Computed values

Crystal	System	Functional	Remark	Arrhenius activation energy in the forward direction at 250 °C [eV]	Decadic logarithm of the rate constant for the forward step in s⁻¹ at 250 °C	log10 of the back-reaction rate constant in s⁻¹ at 250 °C	Arrhenius activation energy for product desorption into the gas phase at 250 °C [eV]	log10 of the desorption rate constant of the gaseous product in s⁻¹ at 250 °C
clean Ru(0001)	reaction C9H22NO3Si* → C9H21NO3Si + H* at a full inhibitor layer of (3-aminopropyl)triethoxysilane (bound by APTES → SiC9H22NO3* + ½ H2; 1.3 per nm²), supercell area of 1.57 nm²	transition-state theory on rev-vdW-DF2//r2SCAN+rVV10	r2SCAN+rVV10 missed its lab check on layers' densities and losses	0.38	9.7	5.9	3.06	-6.8